DFT results

Task: estimate the LAK on r2SCAN geometries result for monoclinic β-Ga2O3 (C2/m) with 8.33% of the Ga atoms replaced by Mn (3.2×10²¹ cm⁻³) (periodic array of neutral dopants, site beside 6 O, at the undoped r2SCAN lattice, site symmetry m, no spin-orbit coupling) (remark: not checked against measurements; another form is close in energy, and other methods may prefer it).
Answer: calculated mean energy of the lowest majority-spin impurity band in the gap (above the valence band edge) 1.72 eV, calculated bottom of the lowest majority-spin impurity band in the gap (above the valence band edge) 1.54 eV, calculated top of the lowest majority-spin impurity band in the gap (above the valence band edge) 1.90 eV, filling of the lowest majority-spin impurity band in the gap 100 %, share on Mn of the lowest majority-spin impurity band in the gap 59 % and share on Mn's neighbors of the lowest majority-spin impurity band in the gap 34 %